{"compound": "gaseous Ta(CH2SiMe3)Cl4", "system": "name: tetrachloro(trimethylsilylmethyl)tantalum", "method": "ωB97X-D3(BJ)", "Ta-C distance (center to ligand) [Å]": 2.085, "shortest Ta-Cl distance (center to ligand) [Å]": 2.280, "longest Ta-Cl distance (center to ligand) [Å]": 2.319, "smallest C-Ta-Cl angle [degrees]": 89, "largest C-Ta-Cl angle [degrees]": 117, "smallest Cl-Ta-Cl angle [degrees]": 89}
{"compound": "intermediate of the gas-phase ligand exchange TaH3Cp2 + AlH3 → TaH4Cp + AlH2Cp", "system": "singlet state, old and new bonds both present", "method": "ωB97X-D3(BJ)", "Ta-C distance (bond that the reaction breaks) [Å]": 2.65, "Ta-C Mayer bond order (bond that the reaction breaks)": 0.27, "Al-H distance (bond that the reaction breaks) [Å]": 1.74, "Al-H Mayer bond order (bond that the reaction breaks)": 0.50, "Ta-H distance (bond that the reaction forms) [Å]": 1.89, "Ta-H Mayer bond order (bond that the reaction forms)": 0.46}